Crystal  Case  Functional  Remark  Result
wurtzite GaN with Be on 4.17% of the cation sites and Hf on 4.17% of the cation sites  stress-free, one quasi-random Ga44Be2Hf2N48 cell  r2SCAN+rVV10  not checked against measurements  static dielectric constant perpendicular to c at fixed strain 9.80; κ_33 (static, fixed strain) 10.95
wurtzite ZnS with Cd on 41.7% of the cation sites  stress-free, one quasi-random Zn28Cd20S48 cell  PBEsol  not checked against measurements  static dielectric constant perpendicular to c at fixed strain 9.14; κ_33 (static, fixed strain) 9.70; ordinary component of the high-frequency dielectric tensor, E ⊥ c 6.12; high-frequency dielectric constant parallel to the c axis 6.25
Sc-doped wurtzite ZnO with Sc on 12.5% of cation sites and charge-compensating vacancies on 6.25% of cation sites  stress-free, one quasi-random Zn39Sc6O48 cell  LDA  not checked against measurements  static dielectric constant perpendicular to c at fixed strain 8.98; κ_33 (static, fixed strain) 11.45